{"compound": "hexagonal lithium zinc antimonide", "space_group": "P63mc", "system": "element: Li", "method": "r2SCAN, harmonic", "one-dimensional root-mean-square displacement of lithium at 298 K from r2SCAN [angstrom]": 0.194}